Computed values

Task: estimate the harmonic transition-state theory on RPBE//rev-vdW-DF2 result for the reaction SiH2F2* → SiHF2* + H* on Si/Ti-terminated Ti5Si3(0001) (remark: the program warned about an electronic state).
Answer: log10 kf(200 °C) in s⁻¹ 4.6, log10 kf(300 °C) in s⁻¹ 6.2, log10 kf(400 °C) in s⁻¹ 7.3, 300 °C reverse rate constant per site at unit coverages, log10(k/s⁻¹) -1.5 and log10 of the reaction probability per gas-surface collision at 300 °C 0.0

Task: estimate the harmonic transition-state theory on r2SCAN+rVV10//rev-vdW-DF2 result for the reaction Rh(C2H4)2(Cp)* → Rh(C2H4)(Cp)* + C2H4* on Rh(211) precovered with 7.9 NH per nm² (lateral cell area: 1.78 nm²) (remark: the same calculation in rev-vdW-DF2 missed its lab check on clean surfaces' barriers; the layer rearranges into a higher form than its reference, and a lower one may exist; the slab's lower magnetic state isn't used; may be too fast, as any rise to the separated fragments isn't counted).
Answer: log10 kf(200 °C) in s⁻¹ 5.2, log10 kf(300 °C) in s⁻¹ 6.1 and log10 kf(400 °C) in s⁻¹ 6.8